First-principles data

Q: What does DFT (r2SCAN) give for Ni2PrSi2 in I4/mmm, No. 139?
A: The absorption of a small sphere in water (400 to 700 nm) is 20 μm²/μm³ and the absorption of a small sphere in water (700 to 1350 nm) is 9.0 μm²/μm³.

Task: estimate the DFT (r2SCAN) result for GaGe7Zr4 in I-4m2, No. 119.
Answer: absorption of a small sphere in water (400 to 700 nm) 9.8 μm²/μm³ and absorption of a small sphere in water (700 to 1350 nm) 3.3 μm²/μm³